hexagonal SiC (P63mc), 6H polytype, in shear on (0001) along [2-1-10], other stresses relaxed; DFT-r2SCAN; true shear stress (at 21% shear strain) 30.0 GPa; true shear stress (at 24.5% shear strain) 32.6 GPa; true shear stress (at 28% shear strain) 34.5 GPa; true shear stress (at 31.5% shear strain) 35.0 GPa
ZnSe (F-43m), in shear on (111) along [1-10], other stresses relaxed; DFT-r2SCAN; true shear stress (at 1.4% shear strain) 0.32 GPa; true shear stress (at 3.5% shear strain) 0.79 GPa; true shear stress (at 7% shear strain) 1.56 GPa; true shear stress (at 10.5% shear strain) 2.26 GPa; true shear stress (at 14% shear strain) 2.89 GPa; true shear stress (at 17.5% shear strain) 3.43 GPa